DFT results

Calculations on holes in GaC4N2H4Cl3 [C2/c] with r2SCAN+SOC yield a maximum PF/τ at room temperature of 14 ×10¹⁰ W/(m K² s), a maximum PF/τ at 600 K of 15 ×10¹⁰ W/(m K² s) and a maximum PF/τ at 900 K of 14 ×10¹⁰ W/(m K² s).
Calculations on Hf2CoP2 [P63/mmc] with r2SCAN+SOC yield an orbital contribution to the Co magnetic moment with spins oriented along the a axis of 0.068 μ_B.
Calculations on Ba₃Rh₂MoO₉ [P6₃/mmc] with r²SCAN yield a polaronic hole mass of 5.8 m_e.
With r²SCAN, we obtain for CoSb on AlN(000-1) an interface energy per unit area of 2.07 J/m2.
With r²SCAN, we obtain for HfZr₅C₅ [C2/m] a real part of the relative permittivity at 633 nm of 1.0.
Calculations on the point defect Mg_Ga in Ga₂Si₂O₇ [P2₁/c] (optimal growth conditions for forming the defect) with r2SCAN with HSE06 band edges yield a formation energy ΔEf with the Fermi level at the center of the bandgap of 0.48 eV.
Calculations on the Mössbauer hyperfine parameters of 197Au in AuInI₄ [I-4] with r2SCAN+rVV10 yield a ΔEQ(Au) of 0.05 mm/s, an electric field gradient (EFG) Vzz at gold nuclei of 0.48 ×10²¹ V/m² and a gold electric field gradient (EFG) asymmetry parameter of 0.00.
Calculations on SrCo₂AsP [I4mm] with r2SCAN+SOC yield a Co orbital moment for magnetization along the c axis of 0.013 μ_B.